## gas-phase dipolar dissociation e⁻ + WOCl$_{4}$(OH$_{2}$) → WOCl$_{4}$⁻ + H$_{2}$O⁺ + e⁻
r²SCAN-D4//ωB97X-D3(BJ) results
remark: not checked against measurements
E$_{th}$ (thermochemical, 0 K): 9.60 eV

## the gas-phase dissociative ionization e⁻ + AlMe(NHtBu) → Al(NHtBu) + CH3⁺ + 2 e⁻
ωB97M-V//ωB97X-D3(BJ) results
remark: not checked against measurements
E$_{th}$ (thermochemical, 0 K): 11.28 eV

## F⁻ formation from gaseous WFCl$_{5}$ by electron-induced ion-pair dissociation, leaving WCl$_{5}$⁺
r²SCAN-D4//ωB97X-D3(BJ) results
remark: not checked against measurements
E$_{th}$ (thermochemical, 0 K): 9.19 eV

## dissociative attachment process e + ReO$_{3}$H → O + ReO$_{2}$H⁻ in the gas phase
CCSD(T)//ωB97X-D3(BJ) results
remark: not checked against measurements; some of this molecule's thresholds have a large triples correction
E$_{th}$ (thermochemical, 0 K): 4.20 eV

## the gas-phase dissociative ionization e⁻ + Fe(CO)4(OH2) → Fe(CO)4⁺ + H2O + 2 e⁻
ωB97M-V//ωB97X-D3(BJ) results
remark: not checked against measurements; the double hybrid and the other functionals disagree; a ground state's spin is unsure
E$_{th}$ (thermochemical, 0 K): 7.30 eV

## the gas-phase dissociative ionization e⁻ + AlCl2(OSiH3) → AlCl2 + SiH3O⁺ (rearranged) + 2 e⁻
B2GP-PLYP-D3(BJ)//ωB97X-D3(BJ) results
remark: not checked against measurements
E$_{th}$ (thermochemical, 0 K): 11.86 eV

## the gas-phase dissociative electron attachment e⁻ + PbH2 → PbH + H⁻
r²SCAN-D4//ωB97X-D3(BJ) results
remark: not checked against measurements
E$_{th}$ (thermochemical, 0 K): 1.44 eV

## dissociative electron attachment to gas-phase BCl$_{2}$(OSiH$_{3}$) yielding rearranged BCl(OSiH$_{3}$)⁻ and Cl
r²SCAN-D4//ωB97X-D3(BJ) results
remark: not checked against measurements
E$_{th}$ (thermochemical, 0 K): 2.52 eV

## the gas-phase dissociative ionization e⁻ + SnMe4 → SnMe3⁺ + CH3 + 2 e⁻
r²SCAN-D4//ωB97X-D3(BJ) results
remark: not checked against measurements
E$_{th}$ (thermochemical, 0 K): 9.10 eV

## O⁻ formation from gaseous HNO by electron-induced ion-pair dissociation, leaving NH⁺
ωB97M-V//ωB97X-D3(BJ) results
remark: not checked against measurements; a ground state's spin is unsure
E$_{th}$ (thermochemical, 0 K): 17.07 eV

## gas-phase dissociative electron attachment e⁻ + Ir(hfac)(C2H4)2 → Ir(hfac)(C2H4)⁻ + C2H4, hfac: hexafluoroacetylacetonato
ωB97M-V//ωB97X-D3(BJ) results
remark: not checked against measurements
E$_{th}$ (thermochemical, 0 K): 0.39 eV

## dissociative electron capture by SiF$_{2}$(OH) in the gas phase giving SiF$_{2}$ + OH⁻
B2GP-PLYP-D3(BJ)//ωB97X-D3(BJ) results
remark: not checked against measurements
E$_{th}$ (thermochemical, 0 K): 1.69 eV

## the gas-phase dissociative electron attachment e⁻ + GaHMe2 → GaHMe⁻ + CH3
ωB97M-V//ωB97X-D3(BJ) results
remark: not checked against measurements
E$_{th}$ (thermochemical, 0 K): 2.20 eV

## gas-phase dissociative electron attachment e⁻ + ZnEt(OiPr) → Zn(OiPr)⁻ + C2H5
r²SCAN-D4//ωB97X-D3(BJ) results
remark: not checked against measurements
E$_{th}$ (thermochemical, 0 K): 1.09 eV

## gas-phase dissociative electron attachment e⁻ + RhMeCl2 → RhMeCl + Cl⁻
CCSD(T)//ωB97X-D3(BJ) results
remark: not checked against measurements; a ground state's spin is unsure
E$_{th}$ (thermochemical, 0 K): -0.50 eV

## reaction BBr$_{2}$(SH)(g) + e⁻ → BBr$_{2}$⁺(g) + SH(g) + 2e⁻
CCSD(T)//ωB97X-D3(BJ) results
remark: not checked against measurements
E$_{th}$ (thermochemical, 0 K): 11.55 eV